First-principles data

## monoclinic Mg2Se3O8 (C2/c, no. 15), at a temperature of 300 K
r²SCAN results
lattice thermal conductivity: 1.7 W/(m K)
isotopically pure lattice thermal conductivity: 1.7 W/(m K)
lattice thermal conductivity in 100 nm grains: 1.5 W/(m K)
lattice thermal diffusivity: 0.79 mm²/s
isochoric heat capacity: 2.14 MJ/(m³ K)
heat capacity weighted anharmonic linewidth percent of frequency: 4.6

## orthorhombic InGaSeS2 (Cmc21, no. 36), at a temperature of 300 K
r2SCAN+rVV10 results
lattice thermal conductivity (a): 6.7 W/(m K)
lattice thermal conductivity (b): 1.1 W/(m K)
lattice thermal conductivity (c): 5.9 W/(m K)

## cubic La3Bi5O12 (I-43m, no. 217), at a temperature of 300 K
r²SCAN results
lattice thermal conductivity: 1.9 W/(m K)
isotopically pure lattice thermal conductivity: 2.0 W/(m K)
lattice thermal conductivity in 100 nm grains: 1.3 W/(m K)
lattice thermal diffusivity: 1.0 mm²/s
isochoric heat capacity: 1.92 MJ/(m³ K)
heat capacity weighted anharmonic linewidth percent of frequency: 3.6

## orthorhombic SrAlON (Pca21, no. 29), at a temperature of 300 K
r²SCAN results
lattice thermal conductivity (a): 3.5 W/(m K)
lattice thermal conductivity (b): 2.7 W/(m K)
lattice thermal conductivity (c): 4.7 W/(m K)